[PBEsol on HSE06 geometries] wurtzite GaN in P63mc, Al on Ga's site next to Mg on Ga's site, charge 0, spin 1/2, about C1 symmetry, nucleus: Ga with 4 N at 1.91 to 1.96 Å, 1.91 Å from the atom with the most spin, the lower in isotropic coupling's size of 2 such (remark: may not be the lowest state of this charge; not fully relaxed; the cell is far too small for this state; not a gapped ground state in this method; the isotropic part lacks core polarization): isotropic hf interaction constant a of ⁶⁹Ga = -16.1 MHz, dipolar hyperfine coupling T(⁶⁹Ga) (A∥ = A_iso + 2T) = 0.92 MHz
[HSE06] beta-Ga2O3 in C2/m, C on O's site next to Si on Ga's site, charge 0, spin 1/2, on the Ga site with 4 O at a mean 1.84 Å and the O site with 3 Ga at a mean 1.87 Å, about C1 symmetry, nucleus: Ga with 1 C at 1.94 Å and 5 O at 1.98 to 2.20 Å, 1.94 Å from the atom with the most spin (remark: the isotropic part lacks core polarization): isotropic hf interaction constant a of ⁶⁹Ga = -198 MHz, dipolar hyperfine coupling T(⁶⁹Ga) (A∥ = A_iso + 2T) = 4.83 MHz